compound; system; theory; remark; thermodynamic threshold energy at 0 K [eV]
gas-phase electron-impact dissociative ionization e + LaI3 → LaI2⁺ + I + 2e; -; CCSD(T)//ωB97X-D3(BJ); "not checked against measurements; includes a large, rough spin-orbit shift"; 9.78
gas-phase ion-pair formation e⁻ + MgCpH → MgH⁺ + Cp⁻ + e⁻; -; ωB97M-V//ωB97X-D3(BJ); not checked against measurements; 8.78
dissociative electron attachment to gas-phase WCl yielding Cl⁻ and W; -; CCSD(T)//ωB97X-D3(BJ); "not checked against measurements; a ground state's spin is unsure"; 0.62
gas-phase dissociative electron attachment e⁻ + MoCp(CO)(NO) → MoCp(NO)⁻ + CO; -; PBE0-D3(BJ)//ωB97X-D3(BJ); "not checked against measurements; the double hybrid and the other functionals disagree"; 0.89
SnCl + Cl⁺ + 2e⁻ channel in the electron ionization of gas-phase SnCl2; -; B2GP-PLYP-D3(BJ)//ωB97X-D3(BJ); not checked against measurements; 16.79
non-resonant production of the Zr⁺/S⁻ ion pair by electron impact on gaseous ZrS; -; CCSD(T)//ωB97X-D3(BJ); "not checked against measurements; some of this molecule's thresholds have a large triples correction; a ground state's spin is unsure; an atom's spin-orbit lowering may be too small"; 10.16
the gas-phase dissociative electron attachment e⁻ + (SiH3)2O → SiH2(OSiH3) + H⁻; -; PBE0-D3(BJ)//ωB97X-D3(BJ); not checked against measurements; 3.15
electron-impact fragmentation of ZrFCl2 gas into the cation ZrFCl⁺ and the atomic anion Cl⁻; -; B2GP-PLYP-D3(BJ)//ωB97X-D3(BJ); not checked against measurements; 9.07
gas-phase dissociative electron attachment e⁻ + AlMe(NCO) → Al(NCO) + CH3⁻; -; B2GP-PLYP-D3(BJ)//ωB97X-D3(BJ); not checked against measurements; 1.55
gas-phase dissociative electron attachment e⁻ + Si(nPr)(OMe)2 → Si(nPr)(OMe)⁻ + OCH3; -; PBE0-D3(BJ)//ωB97X-D3(BJ); not checked against measurements; 3.03
the gas-phase dissociative electron attachment e⁻ + GeF2Cl2 → GeF2Cl⁻ + Cl; -; B2GP-PLYP-D3(BJ)//ωB97X-D3(BJ); not checked against measurements; 0.13
the gas-phase dissociative electron attachment e⁻ + GeBr → Ge⁻ + Br; -; PBE0-D3(BJ)//ωB97X-D3(BJ); not checked against measurements; 2.26
gas-phase ion-pair formation e⁻ + iPrCpH → iPrCp⁺ (rearranged) + H⁻ + e⁻; parent molecule: 1-isopropylcyclopentadiene; r²SCAN-D4//ωB97X-D3(BJ); not checked against measurements; 9.57
the gas-phase dissociative ionization e⁻ + GaHCl → GaCl + H⁺ + 2 e⁻; -; r²SCAN-D4//ωB97X-D3(BJ); not checked against measurements; 14.73
gas-phase electron-impact dissociative ionization e + TeH(CF3) → Te(CF3)⁺ + H + 2e; -; ωB97M-V//ωB97X-D3(BJ); not checked against measurements; 11.99
gas-phase ion-pair formation e⁻ + AlMe2(dmp) → AlMe(dmp)⁺ + CH3⁻ + e⁻; dmp: 3-dimethylaminopropyl; ωB97M-V//ωB97X-D3(BJ); not checked against measurements; 8.27
gas-phase ion-pair formation e⁻ + Rh(CNMe) → Rh⁺ + CNMe⁻ (as loosely held pieces) + e⁻; CNMe: methyl isocyanide; B2GP-PLYP-D3(BJ)//ωB97X-D3(BJ); "not checked against measurements; an atom's spin-orbit lowering may be too small"; 9.89
dissociative attachment process e + ZrF2(OH) → F + ZrF(OH)⁻ in the gas phase; -; r²SCAN-D4//ωB97X-D3(BJ); not checked against measurements; 6.27
gas-phase DEA channel Sc(SiH3)Cl2 + e⁻ → ScCl2⁻ + SiH3; -; r²SCAN-D4//ωB97X-D3(BJ); not checked against measurements; 0.88
non-resonant production of the Al⁺/Cl⁻ ion pair by electron impact on gaseous AlCl; -; PBE0-D3(BJ)//ωB97X-D3(BJ); not checked against measurements; 7.67
gas-phase dissociative ionization e⁻ + GeH2(PMe3) → GeH2 + PMe3⁺ + 2 e⁻; -; r²SCAN-D4//ωB97X-D3(BJ); not checked against measurements; 9.20
dissociative attachment process e + GaH3(C2H4) → H + GaH2(C2H4)⁻ in the gas phase; -; CCSD(T)//ωB97X-D3(BJ); not checked against measurements; 1.67
electron-impact fragmentation of SeO2Cl2 gas into the cation SeOCl2⁺ and the atomic anion O⁻; -; r²SCAN-D4//ωB97X-D3(BJ); not checked against measurements; 11.57
gas-phase dissociative ionization e⁻ + LaCl3(OMe2) → LaCl3 + Me2O⁺ + 2 e⁻; -; B2GP-PLYP-D3(BJ)//ωB97X-D3(BJ); not checked against measurements; 11.13